Calculated properties

Q: What does PBEsol+D3 give for chalcopyrite ZnSnSb2?
A: The volume is 31 Å³/atom.

Q: What does r²SCAN give for Na2Li3InO4 (C2)?
A: The formation energy from the elements is -1.7 eV per atom.

Q: What does HSE06 give for AgGaTe2 (I-42d) (-1.5% biaxial strain in the (110) plane)?
A: The calculated VBM–CBM gap is 1.3 eV.
Measurements on unstrained AgGaTe2 (chalcopyrite, I-42d) find a band gap of 1.32 eV (298 K, direct).

Task: estimate the HSE06 result for Ba2AgP (R3m).
Answer: calculated minimum vertical band gap 1.470 eV

Q: What does optB88-vdW give for Lu2ZrN2 (R-3m)?
A: The formation energy from the elements is -1.6 eV per atom.

Q: What does PET-OMat-S (machine-learned potential) give for Mg3SnSe4 (P4/mmm) (on the lattice of Mg3SnS4) (remark: without LO-TO splitting)?
A: The highest Γ-point phonon frequency is 316 1/cm.

Q: What does optPBE-vdW give for TiZr3Mo2C3 (P3m1)?
A: The volume is 15 Å³/atom.

Task: estimate the r²SCAN result for K2GeMoN4 (I-4).
Answer: volume 17 Å³/atom

Task: estimate the r²SCAN result for TaIr5 (C2/m).
Answer: mean Ir-site bond distance (CN = 12) 2.750 Å

Task: estimate the PBEsol result for Cd3HgZn2Se6 (Cm).
Answer: formation energy from the elements -0.5 eV per atom

Task: estimate the TASK result for PbMoSe4 (I41/a) (remark: doubtful).
Answer: orientationally averaged effective hole mass (harmonic average) 0.972 mₑ

Q: What does GAM give for NaK3S2 (P-4m2)?
A: The bulk modulus B is 20 GPa.